DFT results

Crystal & System & Method & Result \\
\hline
intermediate that forms as HF cleaves the In–N bond of an aqueous In(NH2)2(NH3)-NHIn(NH2)2(NH3) cluster representing InN & 3 further explicit waters, etchant at 1 mol/L, a path on which the metal first binds the new group; at this point: with the bond whole and a new group other than water on the metal & ωB97M-V/SMD//B3LYP-D4 & WBI of the In–N bond to the leaving group 0.41; partial charge on the central In from IAO population analysis 1.47 e; IAO-derived partial atomic charge on the N being displaced -1.01 e \\
third intermediate in the aqueous oxidation of the In-N bond of InCl2(H2O)-NH2 (a cluster model of InN) by Br2 & 3 further explicit waters, etchant at 1 mol/L, multistep oxidation; at this point: with the bond whole and a new group other than water on the metal after the oxidant has split & ωB97M-V/SMD//B3LYP-D4 & WBI of the In–N bond to the leaving group 0.27; partial charge on the central In from IAO population analysis 1.14 e; IAO-derived partial atomic charge on the N being displaced -0.69 e; Wiberg bond index (WBI) for the new In-Br bond 0.65 \\